Zr at the Hf position paired with Sc at the Hf position in monoclinic HfO₂ (space group P2₁/c, No. 14) (charge 0, spin 1/2, about C1 symmetry, nucleus: Sc with 7 O at 2.06 to 2.33 Å, part of the defect, 2.19 Å from the atom with the most spin) was studied in PBEsol on HSE06 geometries (remark: transition-metal guests' couplings missed their lab check), where its scandium-45 isotropic hyperfine constant equals -7.98 MHz and its b(⁴⁵Sc) (where A∥ = a + 2b) equals -0.24 MHz. Within r2SCAN molecular dynamics, a recoiling Sb atom in GaSb (space group F-43m, No. 216) (individual trajectory, 144-atom cell, T = 0 K, struck atom bound to 4 Ga atoms and given 13.1 eV of kinetic energy, directed about 3° from [100] and 52° from the direction of a bonding partner, Ga atom 4.7 Å forward along the recoil axis at a lateral offset of 2.0 Å) is found to have a potential energy increase ΔU with respect to the ideal lattice after 76.92 fs of 7.18 eV, a potential energy increase ΔU with respect to the ideal lattice after 119.6 fs of 9.43 eV, a potential energy increase ΔU with respect to the ideal lattice after 172.1 fs of 9.94 eV, a potential energy increase ΔU with respect to the ideal lattice after 254.6 fs of 10.88 eV, a potential energy increase ΔU with respect to the ideal lattice after 382.1 fs of 9.85 eV and a potential energy increase ΔU with respect to the ideal lattice after 574.06 fs of 5.41 eV. Within PW6B95-D3(BJ)//ωB97X-D3(BJ), the pre-reaction complex of the gas-phase ligand exchange Nb(CH₃)₂Cl₃ + Al(CH₃)₃ → Nb(CH₃)₃Cl₂ + Al(CH₃)₂Cl (multiplicity = 1) (remark: not checked against measurements) is found to have an enthalpy relative to the separated reactants at 298 K of -33.8 kJ/mol. Within DD-r2SCAN, a vacancy on the Ga sublattice paired with Fe at the Ga position in wurtzite GaN (space group P6₃mc, No. 186) (net spin moment: 2 μB for charge 0, 3 μB for charge -1) (remark: the spin is unsure; may be a broken-symmetry spin state) is found to have a (0/-) defect level above the top of the valence band of 1.72 eV and a (0/-) defect level below the bottom of the conduction band of 1.97 eV. Within binary-encounter-Bethe (BEB) theory on G0W0 levels//ωB97X-D3(BJ), gaseous SiMe3(OCH2CF3) (name: trimethyl(2,2,2-trifluoroethoxy)silane) (remark: not checked against measurements) is found to have a total electron-impact ionization cross section Q_ion(12 eV) of 0.226 Å², a total electron-impact ionization cross section Q_ion(15 eV) of 1.49 Å², a total electron-impact ionization cross section Q_ion(20 eV) of 5.57 Å², a total electron-impact ionization cross section Q_ion(30 eV) of 12.5 Å², a total electron-impact ionization cross section Q_ion(50 eV) of 18.9 Å² and a total electron-impact ionization cross section Q_ion(70 eV) of 20.8 Å². Within rev-vdW-DF2//r2SCAN+rVV10, a rearranged bare (0001)-oriented beta-Si₃N₄ surface after adsorbing 5.3 × 10¹⁴ H atoms/cm² (in-plane supercell area: 1.50 nm2) (remark: a rebuilt layer, which a real surface needn't reach) is found to have a vacuum potential energy step change from the unmodified surface, relative to the deep-slab potential of -0.99 eV. Ca at the Ta position in TaC (space group Fm-3m, No. 225) was studied in PBEsol on r2SCAN geometries (remark: not checked against measurements), where its solution energy of Ca relative to bulk Ca and bulk Ta equals 1.87 eV. Within rev-vdW-DF2//r2SCAN+rVV10, the ligand transfer F* + In(CH3)3 → CH3* + InF(CH3)2, which hands CH3 to a top Hf atom (originally bonded to 6 F) on HfF₄(100) (in-plane supercell area: 1.52 nm2) (remark: r2SCAN+rVV10 missed its lab check on barriers; a more strongly bound state lies off this path) is found to have a max_(i<j) (Ej − Ei) along the reaction path, including desorption of 1.76 eV. Within PBE0-D3(BJ)/SMD//B3LYP-D4 with no outer waters, the reaction [Ce(H₂O)₈]³⁺ + C₇H₅O₂⁻ ⇌ [Ce(C₇H₅O₂)(H₂O)₇]²⁺ + H₂O in aqueous solution (ligand, in any protonation state: benzoate) (remark: the same calculation in ωB97M-V/SMD missed its lab check; the method's mean absolute error on like measurements is 10.0 log units) is found to have a common logarithm of the equilibrium binding constant at 25 °C of 6.0. Within r2SCAN+rVV10, the surface obtained from bare rutile SnO₂(110) by removing 2.3 O per nm² and incorporating 2 F for every O lost (in-plane supercell area: 1.29 nm2) (remark: from a provisional projection; sensitive to the slab's thickness) is found to have a mean ICOHP per F–Sn bond, added F with 2 Sn neighbours of -3.71 eV and an ICOBI_avg (F–Sn) for added F with 2 F–Sn bonds of 0.34. Interstitial Mo in Al2SbAs (space group P-4m2) (an ordered alloy, with the pure elements as reservoirs) was studied in rev-vdW-DF2 with HSE06 band edges (remark: a lower state may be missing; not checked against measurements), where its ΔHf (EF = E_VBM + Eg/2) equals 2.48 eV and its q minimizing the formation energy E_f(q) at EF = Eg/2 above the VBM equals 1 e. Co at the Si position in 3C-SiC (spin state with total moment 1 μB for defect charge 0 and 2 μB for defect charge -1, metastable form of the defect at charge -1) was studied in HISS (remark: such values missed their lab check), where its energy released on relaxing charge state 0 from the equilibrium geometry of charge state -1 to its own equals 0.33 eV, its dimensionless Huang–Rhys coupling constant S for the defect relaxing in charge state 0 from its charge -1 geometry equals 5.1, its ħω_eff, charge state q = 0, along the 0/-1 configuration coordinate equals 56 meV, its energy released on relaxing charge state -1 from the equilibrium geometry of charge state 0 to its own equals 0.35 eV, its dimensionless Huang–Rhys coupling constant S for the defect relaxing in charge state -1 from its charge 0 geometry equals 5.2 and its ħω_eff, charge state q = -1, along the 0/-1 configuration coordinate equals 60 meV.